Computed values

Formula  Space group  Case  Method  Remark  Result
BCoPtY$_2$  P4/mmm  -  DFT-HSE06  -  lowest optical phonon frequency at Γ (imaginary shown as negative) -56.57 cm^-1
GeMn$_4$Pr$_2$Si$_3$  Amm2  -  PBEsol+SOC  doubtful: the reference from which the result counts may be unsound  enthalpy of mixing ΔH$_{mix}$ from the I4/mmm end members PrMn$_2$Si$_2$ and PrMn$_2$Ge$_2$ -3.063 meV per atom
AuGeSr$_2$  Amm2  -  DFT-HSE06  -  DOS within ~0.2 eV of E$_F$ 0.514 states/eV per atom; average electron speed at the Fermi level 4.034 10⁵ m/s
Pt$_2$SSe$_5$Ti  P3m1  -  vdW-DF3-opt1  -  DOS within ~0.2 eV of E$_F$ 0.231 states/eV per atom
PbBe3TeSSe2  Cm  -  MACE-MPA-0 (machine-learned potential)  -  enthalpy of formation -0.43 eV/atom
GaLuO$_3$  R32  -  DFT-PBEsol  -  C$_{13}$ 126.1 GPa; C$_{33}$ 242.6 GPa; C$_{44}$ 66.46 GPa; Poisson's ratio ν$_H$ in the Hill approximation 0.326; polycrystalline longitudinal sound velocity 5.770 km/s; polycrystalline shear wave velocity 2.929 km/s
WAs2  C2/m  +2.4% biaxial strain in the (010) plane  DFT-PBEsol  without LO-TO splitting  highest Γ-point phonon frequency 268 cm^-1
SrHfCoAs₂  I4̄m2  -  HISS  -  volume 22.0 Å^3/atom
GeO$_8$Si$_2$Sn  P2/m  -  N12  -  enthalpy of formation -2.14 eV/atom
Y3Ir2CuAl3  P-62m  on the lattice of Y3Ni2CuAl3  DFT-r2SCAN  -  ⟨d$_{NN}$⟩ 2.700 Å; average Ir-site bond length (9 nearest neighbors) 2.818 Å
Cd3Zn2S3Se2  R3m  -  DFT-r2SCAN  -  volume 24.3 Å^3/atom
CoFe$_2$Mn$_2$Ni  P4mm  -  MACE-MPA-0 (machine-learned potential)  -  C$_{44}$ 142.6 GPa; Poisson's ratio ν$_H$ in the Hill approximation 0.240; polycrystalline longitudinal sound velocity 5.946 km/s; polycrystalline shear wave velocity 3.479 km/s; Debye characteristic temperature from elastic data 517.5 K
Na6Al2As3P  Cm  -  AM05  doubtful: it includes the strain energy of another functional's geometry  enthalpy of formation -0.47 eV/atom
BaPb3SbSe2Br  Immm  -  DFT-r2SCAN  -  density 6.841 g/cm3; ⟨d$_{NN}$⟩ 3.088 Å; cell length a 6.384 Å; unit cell dimension b 6.612 Å; lattice constant c 12.87 Å; average distance d$_{avg}$ from Ba to the 6 nearest atoms 3.272 Å
BrCl$_2$HfI  Pc  -  r²SCAN+rVV10  -  volume 32.4 Å^3/atom
Ba$_2$Br$_6$KNa  R3  -  DFT-r2SCAN  -  lowest optical phonon frequency at Γ (imaginary shown as negative) 40.61 cm^-1
Zr4Nb4Al3Ga  Amm2  -  PET-OMAD-S (machine-learned potential)  without LO-TO splitting  highest Γ-point phonon frequency 335 cm^-1
BaNi$_4$Sr  Immm  -  DFT-r2SCAN  -  lowest optical phonon frequency at Γ (imaginary shown as negative) 75.42 cm^-1
Cu$_2$SSnTe$_2$  Cmc2$_1$  -  DFT-HSE06  -  volume 25.9 Å^3/atom
Sc2Se2Te  Immm  -  MACE-MPA-0+D3(BJ) (machine-learned potential)  without LO-TO splitting  highest Γ-point phonon frequency 229 cm^-1
Cl$_5$Cs$_2$ISn$_2$  Amm2  +1% biaxial strain in the (001) plane  DFT-r2SCAN  -  strain energy E$_s$ 1.146 meV per atom; mean in-plane stress (negative in compression) 0.475 GPa
FeNi5  Cmmm  -  EAM (force field)  -  compression modulus 167 GPa
C$_2$CuN$_2$S$_2$  C2/m  -  DFT-HSE06  -  magnetic moment 0.14 Bohr magnetons per atom
KNaSe  P4/nmm  -  MACE-MPA-0 (machine-learned potential)  -  compression modulus 20 GPa
GeHg$_2$Sb$_4$Sn  I$\bar{4}$  -  SevenNet-0 (machine-learned potential)  -  arithmetic mean of the Voigt and Reuss shear moduli 7.13 GPa; E$_{VRH}$ 20.07 GPa; C$_{11}$ 43.03 GPa; C$_{12}$ 33.41 GPa; C$_{13}$ 32.43 GPa; C$_{33}$ 43.12 GPa
GaAl4As5  R3m  -  SCAN0  -  theoretical direct gap E$_g$,dir 2.976 eV
Al$_3$MnRh$_2$  P4/mmm  +1% biaxial strain in the (110) plane  DFT-PBEsol  -  DOS within ~0.2 eV of E$_F$ 0.475 states/eV per atom; spin polarisation near the Fermi level -55.19 %; maximum spin magnetic moment on a single atom 1.804 Bohr magnetons; strain energy E$_s$ 2.470 meV per atom; mean in-plane stress (negative in compression) 3.209 GPa
NaSSe$_2$Tl  Cm  -  PET-OMAD-S (machine-learned potential)  doubtful: it relaxed to a cell whose proportions differ from the given one's by over 8%  enthalpy of formation -0.39 eV/atom
Be$_3$CdS$_3$Se  Pmm2  -  DFT-r2SCAN  -  m$_h$* (harmonic average over directions) 0.535 m_e
AsGa$_2$In$_2$P$_3$  R3m  at 0.5 GPa  DFT-HSE06  -  theoretical band gap 0.76 eV
Na$_6$OS$_2$  P$\bar{3}$m1  -  DFT-PBEsol  -  m$_h$* (harmonic average over directions) 0.773 m_e; arithmetic mean of the Voigt and Reuss shear moduli 22.19 GPa; E$_{VRH}$ 54.70 GPa; C$_{11}$ 60.20 GPa; C$_{12}$ 15.90 GPa
HfS$_2$Se$_2$Sn  P3m1  -  r²SCAN+rVV10  -  density 5.895 g/cm3; ⟨d$_{NN}$⟩ 2.606 Å; cell length a 3.717 Å; lattice constant c 24.44 Å; average Hf-site bond length (6 nearest neighbors) 2.611 Å